r²SCAN with HSE06 band edges run on rutile MgF2 (P42/mnm), interstitial Pt, in the growth that favours it most, with chemical potentials relative to the elements of 0 eV for Pt (remark: a lower state may be missing; not checked against measurements) finished: formation energy at the VBM for charge state +1 = 2.12 eV, formation energy at the VBM for charge state 0 = 7.22 eV, formation energy at the VBM for charge state -1 = 14.85 eV, formation energy at the VBM for charge state -2 = 22.01 eV, midgap formation energy = 6.86 eV
HSE06 on r²SCAN geometries run on amorphous ternary oxide containing indium and zinc in a mole ratio of 2 to 1, Zn atom (bonded to 3 O; to 4 O without the defect; 2.27 Å from the defect) at an O vacancy (charge 0; the missing O was bonded to 1 In and 3 Zn; nearest metals Zn at 1.9 Å, In at 2.2 Å, Zn at 2.3 Å, Zn at 2.3 Å and In at 3.3 Å) (remark: such values missed their lab check; a learned potential made the glass; includes a lasting rearrangement of the glass) finished: ⁶⁷Zn NQCC (C_Q) = -7.7 MHz
r²SCAN ΔSCF on HSE06 geometries run on SiO2-covered 4H-SiC(11-20), Si atom (bonded to 3 C at 1.87 to 1.88 Å and 1 Si at 2.17 Å; bonded to the added Si; 1.9 Å into the 4H-SiC from the interface) at Si on C's site (charge 0; 3.7 Å into the 4H-SiC from the interface) in a stack (remark: atoms' shifts narrowly missed their lab check; one small model of the interface; the frozen core made Si's shifts 12% too large in test molecules) finished: Si 2p core-level shift relative to the same atom in the defect-free structure = -0.71 eV
hybrid DFT (HSE06) run on monoclinic HfO2 (P21/c), Lu on Hf's site next to Lu on Hf's site, charge -1, spin 1/2, about C1 symmetry, nucleus: Lu with 7 O at 2.16 to 2.29 Å, part of the defect, 2.23 Å from the atom with the most spin (remark: this charge is never the stable one) finished: spin density integrated over the atom's Voronoi cell = -0.002 electrons, site-projected net spin of s character (PAW sphere) = -0.001 electrons, p-projected spin magnetization within the atom's PAW sphere = -0.001 electrons, d-projected spin magnetization within the atom's PAW sphere = -0.006 electrons, Nf↑ − Nf↓ in the atom's PAW sphere = 0.004 electrons
rev-vdW-DF2 run on Al(CH3)2Cl/Al3Ti(110) (Al termination, N(CH3)2 precoverage 3.6 nm⁻²), in-plane cell area 1.4 nm² (remark: an adsorbed state may be short-lived) finished: length of the Al–C bond in the adsorbed state = 1.95 Å, length of the Al–Cl bond in the adsorbed state = 2.14 Å
RPBE//rev-vdW-DF2 run on reaction Ru(dmbd)(CO)3(g) + AlH(CH3)2(g) → RuAl(s) + 25/14 CHCCCH(g) + 3 CO(g) + 5 H2(g) + 6/7 CH4(g), dmbd: 2,3-dimethylbutadiene (remark: this method missed its lab check, putting depositions too far uphill) finished: reaction energy without zero-point or thermal corrections = 8.97 eV, free energy of reaction, ΔGr, at 200 °C and a partial pressure of 1 bar for each gas = 2.35 eV, free energy of reaction, ΔGr, at 300 °C and a partial pressure of 1 bar for each gas = 1.21 eV, free energy of reaction, ΔGr, at 400 °C and a partial pressure of 1 bar for each gas = 0.07 eV
DFT (r2SCAN) run on additional gallium atom in the amorphous Ta75Si25 matrix, geometry-optimized from the largest cavities, site average (remark: not checked against measurements; a learned potential made the glass) finished: solution energy referenced to bulk Ga = 0.89 eV
DFT (r2SCAN) run on amorphous ternary oxide containing indium and zinc in a mole ratio of 1 to 5, O atom (bonded to 4 Zn; 2.95 Å from the defect) at an O vacancy holding one H (charge +1; as H on metal; the missing O was bonded to 4 Zn; nearest metals Zn at 1.9 Å, Zn at 2.0 Å, Zn at 2.1 Å, Zn at 2.1 Å and Zn at 3.5 Å) (remark: not checked against measurements; a learned potential made the glass; without the cell's charged background, about 0.2 eV higher per unit of positive charge; with the core hole its sign may differ) finished: initial-state O 1s core-level shift (CLS) from the mean O binding energy in the defect-free film = 0.34 eV, initial-state ΔBE(O 1s) vs. the same atom without the defect = 0.21 eV